## Y4FeSn [P-1]
r²SCAN results
V/N: 28 Å^3/atom

## Ba2LaAl2Sb4 [C2/m]
r2SCAN+rVV10 results
density of states at the Fermi level with spin-orbit coupling: 0.43 per eV per atom

## Nb14PdPt [Cmmm]
r²SCAN results
DOS(EF): 0.91 per eV per atom

## LaMn3Ge2 [P63/mmc]
r²SCAN results
color coordinate L*: 72
redness (a*): -5
b* value: 7
C* (CIELAB color): 9

## Ca3Mg [Pm-3m]
r²SCAN results
average QTAIM atomic volume of Ca: 22.2 Å^3
average QTAIM atomic volume of Mg: 65.8 Å^3

## AuIn5Se8 [P-42m]
r2SCAN+rVV10 results
dNN(In–Se): 2.56 Å
dNN(Au–Se): 2.61 Å

## NbFeNiRu [Pmmm]
r²SCAN results
average QTAIM atomic volume of Nb: 12.6 Å^3
average QTAIM atomic volume of Fe: 11.6 Å^3
average QTAIM atomic volume of Ni: 12.6 Å^3
average QTAIM atomic volume of Ru: 16.6 Å^3

## BaSr2Zn2Ga2 [R-3m]
r2SCAN+rVV10 results
bare intraband plasma frequency ħω_p: 3.06 eV
minimum unscreened plasma energy over polarizations: 2.02 eV
lowest bulk plasmon energy: 2.84 eV
above-plasmon transparency window width: 0.00 eV
Q_LSP (−ε′/ε″) at 633 nm: 0.99
solar-weighted absorptance of an optically thick sample: 41 %

## Pd6PtAu [P4/mmm]
r²SCAN results
density of states at the Fermi level with spin-orbit coupling: 1.43 per eV per atom

## Na3Cr3TiSe8 [R-3m]
r²SCAN results
calculated smallest direct gap: 0.66 eV

## TaNb5C6 [C2/m]
r²SCAN results
elastic tensor component C46: 46.0 GPa

## NbMo2Si6 [C222]
r²SCAN results
main component Vzz of the EFG tensor at Nb: -3.55 ×10²¹ V/m²
(Vxx − Vyy)/Vzz at the Nb site: 0.36
Nb NQCC (absolute value): 27.5 MHz
position of the highest-frequency peak in the niobium NQR spectrum: 4.53 MHz
main component Vzz of the EFG tensor at Mo: -2.77 ×10²¹ V/m²
(Vxx − Vyy)/Vzz at the Mo site: 0.36

## PbCr5S8 [C2/m]
r²SCAN results
average QTAIM atomic volume of Pb: 30.9 Å^3
average QTAIM atomic volume of Cr: 9.5 Å^3
average QTAIM atomic volume of S: 23.1 Å^3

## Eu3CmV4O16 [C222]
r²SCAN results
formation energy: -3.0 eV/atom

## Ca2Ru2B2C [C2/m]
r²SCAN results
imaginary part of the interband dielectric function at 0.5 eV: 31
imaginary part of the interband dielectric function at 0.75 eV: 22
imaginary part of the interband dielectric function at 1 eV: 16
imaginary part of the interband dielectric function at 1.25 eV: 13
imaginary part of the interband dielectric function at 1.5 eV: 13
imaginary part of the interband dielectric function at 2 eV: 9.3

## Zn4Ta2O9 [Pbcn]
r²SCAN results
electron effective mass along b: 0.51 m0
effective electron mass in the a direction: 0.52 m0
electron mass parallel to the c-axis: 0.92 m0